* adsorbed SiF$_4$ on Ni–Si-terminated NiSi(010) (lattice constants ordered b < a < c): RPBE//rev-vdW-DF2 (remark: the same calculation in rev-vdW-DF2 missed its lab check) adsorption energy (negative if bound) 0.10 eV, formation energy (against HF(g), SiH4(g) and H2(g)) -4.54 eV
* Ru(dmbd)(CO)3 adsorbed on Ru(0001), dmbd: 2,3-dimethylbutadiene: rev-vdW-DF2 (remark: this method missed its lab check; a ligand is bound by another atom than usual; some starts fell apart, so it may be short-lived) adsorption energy (negative if bound) -3.77 eV, formation energy (against Ru(s), CH4(g), H2O(g) and H2(g)) 7.43 eV
* NH3 adsorbed on AlN(0001), with NH2 on three in four of the top Al atoms and NH3 on the rest, adsorbed without dissociation, 1.00/nm²: r2SCAN+rVV10 in VASP (remark: not checked against measurements; the slab has an unscreened polarization field) adsorption energy (negative if bound) -0.26 eV
* WOCl4 adsorbed on a free monolayer of MoS2, coverage 0.72 per nm², intact: HSE06-D3//r2SCAN+rVV10 (remark: not checked against measurements) adsorption energy (negative if bound) -0.93 eV
* ZnCl$_2$ adsorbate on a hydroxylated In$_2$O$_3$(111) surface (bixbyite structure) with a bridging OH coverage of 3.4 per nm², adsorbed without dissociation, 0.56/nm²: r2SCAN+rVV10 (remark: not checked against measurements; a bond of the surface opens) adsorption energy (negative if bound) -2.48 eV
* acetylacetone (enol) adsorbed on bare C54-TiSi2(001), adsorbed without dissociation, 0.64/nm²: r2SCAN+rVV10 (remark: not checked against measurements; the thin slab distorts; the surface is metastable, as it has a lower form) adsorption energy (negative if bound) -2.44 eV
* EtCpH* on Ir(211), EtCpH: 1-ethylcyclopentadiene: rev-vdW-DF2 (remark: this method missed its lab check) adsorption energy (negative if bound) -3.48 eV, formation energy (against CH4(g) and H2(g)) 3.62 eV
* HfBr$_4$ precursor or reactant on an unpassivated monoclinic WO$_3$(001) surface, adsorbed without dissociation, 0.92/nm²: rev-vdW-DF2//r2SCAN+rVV10 (remark: not checked against measurements) adsorption energy (negative if bound) -1.32 eV
* cyclo[CH2CH2CH2CHCH] adsorbed on Rh(111): RPBE//rev-vdW-DF2 (remark: the same calculation in rev-vdW-DF2 missed its lab check) adsorption energy (negative if bound) -0.16 eV, formation energy (against CH4(g) and H2(g)) 5.21 eV
* MoOBr on Mo(321): r2SCAN+rVV10//rev-vdW-DF2 (remark: the same calculation in rev-vdW-DF2 missed its lab check; some starts fell apart, so it may be short-lived) adsorption energy (negative if bound) -7.17 eV, formation energy (against Mo(s), HBr(g), H2O(g) and H2(g)) -3.97 eV
* SiHCl$_3$/W(110), clean surface, adsorbed without dissociation, 0.88/nm²: r2SCAN+rVV10 in VASP (remark: this method missed its lab check; at best metastable, as a reacted form is lower in r2SCAN+rVV10) adsorption energy (negative if bound) -0.71 eV
* aniline adsorbed on bare Cu2O(111), adsorbed without dissociation, 0.81/nm²: ωB97M-V//r2SCAN+rVV10 adsorption energy (negative if bound) -1.99 eV
* Al(CH3)3 adsorbed on Al-terminated θ-CuAl2(001) precovered with 8.2 Cl per nm², 1.46 nm² cell: optB88-vdW//rev-vdW-DF2 (remark: the same calculation in rev-vdW-DF2 missed its lab check on clean surfaces; the surface itself rearranges) adsorption energy (negative if bound) -0.85 eV
* aniline adsorbed on a free monolayer of WSe2, adsorbed without dissociation, 0.66/nm²: RPBE-D3//r2SCAN+rVV10 (remark: not checked against measurements) adsorption energy (negative if bound) -0.70 eV
* SiCl$_3$CH$_3$ adsorbed on the Co/Si-terminated CoSi(100) surface: RPBE//rev-vdW-DF2 (remark: the same calculation in rev-vdW-DF2 missed its lab check; an adsorbed state has a lower form, perhaps behind a barrier) adsorption energy (negative if bound) 0.19 eV, formation energy (against CH4(g), SiH4(g), HCl(g) and H2(g)) -1.77 eV
* SiHCl$_3$ on TiN(111) covered by a full layer of O at the positions the next N atoms would take, adsorbed without dissociation, 1.08/nm²: r2SCAN+rVV10 (remark: not checked against measurements; an idealized termination) adsorption energy (negative if bound) -0.41 eV